DFT results

TlGaSe₂ (thallium gallium diselenide), 2D form by HSE06@PBE -> calculated E_g (direct) 1.565 eV
SnCdSeTe (Pmm2) by GLLB-SC -> calculated E_g (direct) 1.367 eV
Ga₃TeS₂, 2D form by DFT-PBEsol -> calculated E_g (direct) 1.598 eV
CdSnZnO₃ (P4mm) by HSE06@PBE -> calculated E_g (direct) 1.448 eV